Calculated properties

With DFT-PBE, we obtain for MgPbSSe [R3m] an electron effective mass of 0.29 mₑ. With PBE+D3(BJ), we obtain for Cs2CdCl2F2 [I4/mmm] an electron effective mass of 0.53 mₑ. Calculations on CdGeI₄ [Pm] with r2SCAN+rVV10 yield an electron effective mass of 0.65 mₑ. Calculations on Zn3S2Te [R3] with DFT-PBEsol yield an electron effective mass of 0.15 mₑ.